Computed values

Calculations on the reaction Ir(EtCp)(CO)2* + H* → Ir(CO)2* + EtCpH* on Ir(111) (EtCpH: 1-ethylcyclopentadiene) with rev-vdW-DF2 (remark: the saddle is only one stage's, and another may be higher; DFT didn't follow the whole path) yield a Ir-C distance in the transition state (breaking bond) of 2.31 Å, a C-H distance in the transition state (forming bond) of 1.13 Å, a magnitude of the transition state's imaginary frequency (rigid slab) of 130 cm-1, a net Bader charge on the adsorbate in the transition state of -0.32 e and a zero-point correction to the forward barrier of 0.02 eV.